Calculated properties

LiSnBr3, neutral Li vacancy in a sheet, 20-atom cell
functional: HSE03
remark: doubtful
ionisation energy: 6.19 eV

monoclinic SnBiSe3(010) surface (space group P2_1/m), 4.0 Å film
functional: LDA
ionisation energy: 4.87 eV

monoclinic CsPdBr3(010) surface (space group C2/m), 21.4 Å film
functional: HSE12+SOC
ionisation energy: 7.38 eV

rhombohedral Bi2SSe2 (space group R3m), two-dimensional crystal, 1 layer
functional: LDA
remark: doubtful
ionisation energy: 6.41 eV

BaCrO4 (space group Cmcm), (001) surface, 11.9 Å film
functional: PBEsol
ionisation energy: 6.91 eV

triclinic CuNbO3(010) surface (space group P-1), 18.0 Å film
functional: BEEF-vdW
ionisation energy: 5.54 eV

GaAl3BAs5 (space group Imm2), (100) surface, 7.7 Å film
functional: r2SCAN
ionisation energy: 5.21 eV

tetragonal RbK2NbO4(100) surface (space group I-42m), 11.8 Å film
functional: r2SCAN
ionisation energy: 5.17 eV